Computed values

crystal & space group & system & method & remark & result \\
\hline
XeF$_{2}$ on clean Cu(100) & - & coverage 0.99 per nm², reacted: split into Xe (on Cu) and 2 × F (on Cu), 2 Xe-F bonds opened & r2SCAN+rVV10 & - & nonlocal correlation contribution to the adsorption energy (dispersion) -0.27 eV \\
wurtzite AlN & P63mc & Hf on Al's site next to Li on Al's site, charge +1, spin 1, about Cs symmetry, nucleus: Al with 4 N at 1.87 to 1.89 Å, 1.89 Å from the atom with the most spin, mean of 2 alike, the higher in isotropic coupling's size of 2 such & PBEsol on HSE06 geometries & the isotropic part lacks core polarization & a$_{iso}$(²⁷Al) -11.3 MHz; axial part b of the aluminum-27 hyperfine interaction (A∥ = A$_{iso}$ + 2b) 0.41 MHz \\
indium diffusion along the CSL heterointerface of Cu(111) and Ru(0001) & - & 13:12 surface unit cells, twist angle 16.1°, in-plane strain in Ru of -2.7% and -2.7% & RPBE & the same calculation in r2SCAN missed its lab check; an idealized interface & In_Cu–V_Cu pair migration barrier along [$\bar{1}$01] 0.80 eV; In_Cu–V_Cu pair migration barrier along [1$\bar{2}$1] 0.80 eV \\
amorphous TiSi$_{2}$O$_{6}$ network & - & one CO molecule, at one cell's bottleneck, in a ring of 3 Ti, 4 Si and 7 O atoms, centred 1.93 Å from the nearest atom of the undisturbed glass, closest contact C to O 2.40 Å & r2SCAN on r2SCAN+rVV10 geometries & not checked against measurements; a learned potential made the glass & activation energy of permeability (peak of the lowest-barrier path across the glass, gas-phase reference) 1.01 eV; migration barrier from the lowest-energy site to the highest saddle point on the most favorable path through the glass 1.16 eV \\
Ca-substituted m-phase Hf$_{0.75}$Zr$_{0.25}$O$_{2}$ (P21/c) with a Ca cation fraction of 6.25% and a compensating O-vacancy fraction of 3.12% & - & fully relaxed, single Hf$_{23}$Zr$_{7}$Ca$_{2}$O$_{62}$ SQS & r2SCAN & not checked against measurements & one third of the trace of the optical dielectric tensor 4.49 \\
bare w-ZnO(10$\bar{1}$0) & - & N atom (in C2H6N; bonded to 2 C, and to 2 Zn of the surface) of the adsorbed product of the step ZrCp(NMe2)3 → Zr(C5H5)(NMe2)2* + NMe2*, adsorbed at a surface density of 0.75 × 10¹⁴ per cm² & HSE06 ΔSCF on r2SCAN+rVV10 geometries & its lab check passed, but had no case like this; the product may have lower forms & N 1s binding energy (referenced to the vacuum level of the adsorbate-free surface, calibrated to one measured line) 402.81 eV \\
a-In-Ga-O (cation ratio In:Ga = 3:1) & - & O atom (of a hydroxyl; neighbours In at 2.18 Å (which has 6 O), In at 2.20 Å (5 O), In at 2.33 Å (6 O); H at 0.971 Å; 0.97 Å from the defect) at interstitial H (charge +1; as a hydroxyl; nearest metals In at 2.7 Å, In at 2.7 Å, In at 2.8 Å, Ga at 3.1 Å and In at 3.5 Å) & r2SCAN & such values missed their lab check; a learned potential made the glass & NQCC C_Q for ¹⁷O -6.27 MHz; η$_{Q}$ 0.16 \\
Sc-substituted m-phase HfO$_{2}$ (P21/c) with a Sc cation fraction of 6.25% and a compensating O-vacancy fraction of 1.56% & - & coherent with the (111) plane of the polar phase at +2% biaxial strain, in its own most stable orientation, one SQS supercell (Hf$_{30}$Sc$_{2}$O$_{63}$) & LDA & not checked against measurements & relative energy (polar Pca2_1 film = 0) -14.2 meV per formula unit \\